{"formula": "Rb2HgSnTe4", "sg": "I-42m", "xc": "AMSET without the carriers' screening of phonons (r2SCAN's bands fitted to HSE06's, with spin-orbit coupling)", "share of polar phonons in the pure crystal's scattering of holes at 600 K [%]": 98, "ratio of the best axis's peak power factor with holes at 600 K by AMSET to the worst axis's at that doping": 1.7, "peak power factor with holes at 600 K by AMSET along the best axis [μW/(cm K²)]": 7.6, "conductivity with 10¹⁹ holes per cm³ at 600 K by AMSET [S/cm]": 8, "mobility with 10¹⁹ holes per cm³ at 600 K by AMSET [cm²/(V s)]": 5}
{"formula": "Y3PbC", "sg": "Pm-3m", "xc": "r²SCAN", "bulk modulus [GPa]": 83}
{"formula": "Y3SbO7", "sg": "Cmcm", "xc": "a symmetry test for piezoelectricity", "largest harvesting figure e31,f²/ε [GPa]": 0.0, "hydrostatic piezoelectric coefficient [pC/N]": 0.0, "largest piezoelectric shear coefficient [pC/N]": 0.0, "largest coupling of a shear thickness vibration [%]": 0.0}
{"formula": "Y5GeTe5", "sg": "C2/m", "xc": "r²SCAN", "width of the clear window above the lowest plasmon [eV]": 0.36, "width of the hyperbolic range of photon energy [eV]": 0.00, "chroma C*": 6, "lightness L*": 61, "redness a*": 0.00, "yellowness b*": -6}
{"formula": "CaYO2(O2)", "sg": "Cm", "xc": "HSE06", "computed band gap [eV]": 2.13}
{"formula": "huntite-type yttrium gallium borate", "xc": "r2SCAN+rVV10", "computed band gap [eV]": 5.53}
{"formula": "MgGa2S4 (magnesium thiogallate)", "sg": "P-3m1", "xc": "r2SCAN+rVV10", "net moment [μB per atom]": 0.00}
{"formula": "IrAl5", "sg": "I4/mcm", "xc": "r²SCAN", "volume [Å³ per atom]": 16.6}
{"formula": "Ni2Ru", "sg": "Immm", "xc": "r²SCAN", "shear modulus [GPa]": 106, "Young's modulus [GPa]": 271}
{"formula": "TiSn2O6", "sg": "P4_2/mnm", "xc": "HSE06", "electronic permittivity": 4.49, "lowest optical vibration at Γ [cm⁻¹]": 113, "highest vibration at Γ, with the longitudinal shift [cm⁻¹]": 789}
{"formula": "ZnBeO2", "sg": "Pna2_1", "case": "temperature: 300", "xc": "r²SCAN", "lattice thermal conductivity along c at 300 K by the Boltzmann equation in r2SCAN [W/(m K)]": 24.02}
{"formula": "Sc2AsSe", "sg": "P6_3/mmc", "xc": "r2SCAN+rVV10", "bulk modulus [GPa]": 92}
{"formula": "Laves phase Ti2Ni3Si", "xc": "r²SCAN", "root-mean-square Fermi velocity [10⁵ m/s]": 2.38, "plasma frequency along a [eV]": 2.73, "plasma frequency along b [eV]": 2.73, "plasma frequency along c [eV]": 4.11}
{"formula": "SrCa2Ga4", "sg": "Immm", "case": "spin-orbit: if heavy", "xc": "phonons alone in r2SCAN, at 300 K", "phonon-limited resistivity at 300 K in r2SCAN, with any correction for spin-orbit coupling [μΩ cm]": 46.49, "mean free path of electrons at 300 K in r2SCAN, with any correction for spin-orbit coupling [nm]": 4.8}
{"formula": "CuCrSbO6", "sg": "P4_2nm", "xc": "r2SCAN+U", "shear modulus [GPa]": 89, "Young's modulus [GPa]": 235}
{"formula": "Mg5Pd6Ag4Si16(100) surface", "sg": "F-43m", "xc": "r²SCAN", "surface energy [J/m²]": 0.86}
{"formula": "Suzuki phase Na6CdCl8", "case": "temperature: 150, grain: 20", "xc": "Boltzmann equation in r2SCAN", "mean lattice thermal conductivity at 150 K by the Boltzmann equation in r2SCAN [W/(m K)]": 3.01, "lattice thermal conductivity in its worst direction at 150 K by the Boltzmann equation in r2SCAN [W/(m K)]": 3.01, "ratio of the best direction's lattice thermal conductivity to the worst's at 150 K by the Boltzmann equation in r2SCAN": 1.00, "mean width of the phonons, as a share of their frequency, at 150 K by the Boltzmann equation in r2SCAN [%]": 1.74, "share of the lattice thermal conductivity that is tunnelling between modes at 150 K by the Boltzmann equation in r2SCAN [%]": 10.92, "mean lattice thermal conductivity in grains of 20 nm at 150 K by the Boltzmann equation in r2SCAN [W/(m K)]": 1.64}
{"formula": "InAlO3", "sg": "P63/mmc", "xc": "r²SCAN", "lattice thermal conductivity in its best direction at 300 K by the Boltzmann equation in r2SCAN [W/(m K)]": 30.03}
{"formula": "MnPd4Au3", "sg": "I4/mmm", "xc": "r2SCAN, for the best-conducting or the mean polarisation", "remark": "above a zero of ε1 at 6.84 eV that is too damped to count, and only of the mean ε", "energy of the lowest plasmon for the best-conducting or the mean polarisation [eV]": 23.92}
{"formula": "α-boron trioxide", "sg": "P3_121", "experiment": "B2O3 (amorphous): thermal conductivity = 0.58 W/(m K) (300 K), thermal conductivity = 0.52 W/(m K) (298 K, hot-wire)", "xc": "HSE06", "lattice thermal conductivity along a at 300 K by the Boltzmann equation in HSE06 [W/(m K)]": 8.69, "lattice thermal conductivity along b at 300 K by the Boltzmann equation in HSE06 [W/(m K)]": 8.69, "lattice thermal conductivity along c at 300 K by the Boltzmann equation in HSE06 [W/(m K)]": 3.57, "free path beyond which half of the heat is carried at 300 K by the Boltzmann equation in HSE06 [nm]": 8.5, "mean lattice thermal conductivity with one isotope of each element at 300 K by the Boltzmann equation in HSE06 [W/(m K)]": 7.21, "share of the heat-carrying phonons' scattering that is by four-phonon collisions at 300 K by the Boltzmann equation in HSE06 [%]": 15.0}
{"formula": "NdTaO4 (neodymium tantalate)", "sg": "P2_1/c", "xc": "HSE06", "remark": "4f levels left out", "computed least direct gap [eV]": 5.38, "computed band gap with spin-orbit coupling [eV]": 5.19}
{"formula": "LaP2", "sg": "Cc", "xc": "r2SCAN's bands fitted to HSE06's (with spin-orbit coupling)", "band gap of the bands used, in HSE06 with spin-orbit coupling [eV]": 1.02}
{"formula": "Zr2Si", "sg": "I4/mcm", "case": "(111) surface", "xc": "r²SCAN", "work function [eV]": 3.66}
{"formula": "CuCrSnS4(031) surface", "sg": "Imma", "xc": "r²SCAN", "surface energy [J/m²]": 0.67}
{"formula": "chalcopyrite zinc germanium phosphide", "experiment": "formation enthalpy = -96.7 kJ/mol", "xc": "HSE06+D3", "energy of formation [eV per atom]": -0.26}
{"formula": "TiS2 (titanium disulfide)", "sg": "P-3m1", "xc": "a fit to the RPA's screening (on r2SCAN's bands)", "inverse range of the screening [Å⁻¹]": 1.28}
{"formula": "HfVO4", "sg": "C2/m", "xc": "r2SCAN+DMFT at 600 K with no U on the anions, paramagnetic, at long wavelengths", "long-wave refractive index by DMFT": 2.24}
{"formula": "Ag3PS4 (silver thiophosphate)", "sg": "Pmn2_1", "xc": "r²SCAN", "shear modulus [GPa]": 11, "Young's modulus [GPa]": 32}
{"formula": "Sm2InGe2", "sg": "P4/mbm", "xc": "phonons alone in r2SCAN, at 300 K", "mean free path of electrons at 300 K in r2SCAN [nm]": 4.6}
{"formula": "La5Ru2", "sg": "C2/c", "xc": "r²SCAN", "resistivity at 300 K of a square wire 8 nm wide in r2SCAN [μΩ cm]": 238.2}
{"formula": "AgZnGaSe3", "sg": "Cm", "xc": "AMSET without the carriers' screening of phonons (r2SCAN's bands fitted to HSE06's, with spin-orbit coupling)", "mobility of holes at 600 K by AMSET [cm²/(V s)]": 14, "Seebeck coefficient with 10¹⁹ holes per cm³ at 600 K by AMSET [μV/K]": 436, "mobility of holes at 600 K by AMSET along the second-best axis [cm²/(V s)]": 5, "rate at which polar phonons scatter holes in the pure crystal at 600 K [per ps]": 149.6, "share of polar phonons in the pure crystal's scattering of holes at 600 K [%]": 88, "conductivity with 10¹⁹ holes per cm³ at 600 K by AMSET [S/cm]": 19}
{"formula": "calcium metasilicate-walstromite", "experiment": "formation enthalpy = -390.6 kcal/mol (wollastonite, 298 K)", "xc": "r²SCAN", "energy of formation [eV per atom]": -3.26}